First-principles data

We ran B3LYP-D4/C-PCM on the SiGe model cluster Si(OH)3-Ge(GeH3)3 at the third transition state of its silicon–germanium bond cleavage by HF in aqueous medium (3 further explicit waters, etchant at 1 mol/L, associative path; at this point: H transfer) and found that its Si-Ge distance (bond to the leaving group) is 4.499 Å and its magnitude of the imaginary frequency is 1377 cm-1. We ran B3LYP-D4/C-PCM on the third transition state in the aqueous cleavage of the Si-Ge bond of Si(GeH3)(OH)F-GeH3 (a cluster model of SiGe) by F⁻ (3 further explicit waters, etchant at 1 mol/L, associative path; at this point: H transfer) and found that its Si-Ge distance (bond to the leaving group) is 4.223 Å and its magnitude of the imaginary frequency is 856 cm-1. When the fourth transition state in the aqueous cleavage of the Si-Ge bond of Si(OH)F2-GeH3 (a cluster model of SiGe) by F⁻ (3 further explicit waters, etchant at 1 mol/L, associative path; at this point: H transfer) is calculated with B3LYP-D4/C-PCM, the Si-Ge distance (bond to the leaving group) is 4.264 Å and the magnitude of the imaginary frequency is 847 cm-1. When the first transition state (TS1) of Si–Ge bond cleavage by H2O, assisted by H3PO4, in the SiH3-GeH3 cluster model of SiGe in water (3 further explicit waters, etchant at 1 mol/L, direct path with no adduct; at this point: Si-O forms, Si-Ge breaks and H transfer) is calculated with B3LYP-D4/C-PCM, the Si-Ge distance (bond to the leaving group) is 2.923 Å, the magnitude of the imaginary frequency is 123 cm-1, the Si-O distance (forming bond) is 1.760 Å and the angle between the forming bond and the bond to the leaving group is 173 degrees. When the second transition state in the aqueous oxidation of the Si-Ge bond of Si(GeH3)3-GeH3 (a cluster model of SiGe) by H2O2 with NH3 (3 further explicit waters, etchant at 1 mol/L, its parts already together, multistep oxidation; at this point: Ge-O forms, Si-Ge breaks and O-O breaks) is calculated with B3LYP-D4/C-PCM, the Si-Ge distance (bond to the leaving group) is 2.507 Å and the magnitude of the imaginary frequency is 479 cm-1. When the TS1 structure on the aqueous-phase pathway for Si–Ge scission of Si(OH)3-Ge(SiH3)3 (a molecular model of SiGe) by the OH⁻ anion (3 further explicit waters, etchant at 1 mol/L, associative path; at this point: Si-O forms and H transfer) is calculated with B3LYP-D4/C-PCM, the Si-Ge distance (bond to the leaving group) is 2.390 Å, the magnitude of the imaginary frequency is 196 cm-1, the Si-O distance (forming bond) is 2.359 Å and the angle between the forming bond and the bond to the leaving group is 83 degrees. When the second transition state in the aqueous cleavage of the Si-Ge bond of Si(OH)2-Ge on an edge of a ten-atom cage cut from silicon and capped with H, as on a (100) face, with Si elsewhere (a cluster model of SiGe) by water (3 further explicit waters, in pure water, associative path; at this point: Si-Ge breaks and H transfer) is calculated with B3LYP-D4/C-PCM, the Si-Ge distance (bond to the leaving group) is 3.443 Å and the magnitude of the imaginary frequency is 330 cm-1.